First-principles data

r2SCAN ΔSCF on r2SCAN+rVV10 geometries run on bare (0001)-oriented ruthenium surface, surface Ru atom (bonded to 9 Ru, and to C of the adsorbate; 0.1 Å above the adsorbate-free surface's top heavy atom) beside intact adsorbed 2,2,6,6-tetramethyl-3,5-heptanedione (enol), surface coverage 0.63 nm⁻² (remark: its lab check passed, but had no case like this) finished: Ru 3d5/2 binding energy (referenced to the Fermi level, calibrated to one measured line) = 279.55 eV, Ru 3d5/2 chemical shift referenced to the substrate's own Ru 3d5/2 line = -0.45 eV, initial-state contribution to the substrate-referenced ruthenium 3d5/2 binding-energy shift = -0.37 eV, ΔBE_final(Ru 3d5/2) vs. substrate peak = -0.08 eV